DFT results

When Rh_4 on the α-cristobalite SiO2(101) surface, surface F concentration 4.9 nm⁻² (unreacted with the surface) is calculated with r2SCAN+rVV10 (remark: this method missed its lab check; rests on an intact structure that is metastable against reacting with the surface; the flat form isn't level), the energy of the heaped or upright form less the flat-lying form is -0.47 eV.

We ran r2SCAN + Landauer transport on the N-terminated rock-salt TiN(111) / C54 TiSi2(001) junction (listed from the bottom up, matched at 7:3 surface cells, strained by up to 2.3%, each crystal's close-packed rows turned from the last one's by 18°, with a the shortest axis and c the longest) (remark: this method missed its lab check on sharp joins of pure metals; an idealized interface; it has moments that may be an artifact; a lower structure may exist) and found that its area-specific resistance is 2.59 fΩ m², its average electron reflection probability R from the lower TiN side is 80.6 %, its mean electron reflection probability for incidence from the upper TiSi2 is 53.1 % and its Landauer–Büttiker conductance per unit area is 0.2580 ×10¹⁵ S/m².

We ran optB88-vdW//r2SCAN+rVV10 on the reaction [C5H7O2]* + Hf(OtBu)4 → OtBu* + [C5H7O2]Hf(OtBu)3* (Hf(OtBu)4 = tetrakis(tert-butoxo)hafnium) at a full inhibitor layer of acetylacetone (enol) (bound by Hacac + OH* → C5H7O2* + H2O; 3.3 per nm²), less one molecule per cell, on a-HfO2 with a surface OH coverage of 6.7 per nm² (1.19 nm² cell) (remark: not checked against measurements; an unconfirmed saddle; one patch of a glass that a learned potential made) and found that its ΔE‡ relative to the separated reactants is 0.55 eV.

When Al(CH3)F2 on Mo(111) is calculated with detailed balance with unit sticking on RPBE//rev-vdW-DF2 (remark: the same calculation in rev-vdW-DF2 missed its lab check on binding energies), the log₁₀ of the desorption rate coefficient in s⁻¹ at 200 °C is -4.1, the log₁₀ of the desorption rate coefficient in s⁻¹ at 300 °C is -0.3 and the log₁₀ of the desorption rate coefficient in s⁻¹ at 400 °C is 2.4.